Calculated properties

We ran PET-OMat-S (machine-learned potential) on GaBiSeO₆ in P312, no. 149 and found that its c44 is 69.70 GPa, its VRH Poisson's ratio is 0.297, its polycrystalline P-wave velocity is 5.816 km/s, its transverse acoustic velocity v_T in polycrystalline form is 3.125 km/s and its Debye temperature from elastic wave velocities is 447.9 K. When PtTi₂W in P4/mmm, no. 123 is calculated with EAM (force field), the c44 is 96.69 GPa, the VRH Poisson's ratio is 0.356, the polycrystalline P-wave velocity is 4.871 km/s, the transverse acoustic velocity v_T in polycrystalline form is 2.306 km/s and the Debye temperature from elastic wave velocities is 302.5 K.